DFT results

LiMnPt₂Sn₂ (space group P4̄m2, tetragonal) by DFT-HSE06 -> net spin moment 0.73 μB/atom
TaFe (space group Pm-3m), (110) surface, 4.3 Å film by DFT-HSE06 -> net spin moment 0.49 μB/atom
WCo₈ (space group I4/mmm, tetragonal) by r²SCAN+rVV10 -> net spin moment 1.39 μB/atom
K₂OsBr₆ (space group C2/m, monoclinic), (001) slab, 11.9-Å-thick slab by HSE12 -> net spin moment 0.22 μB/atom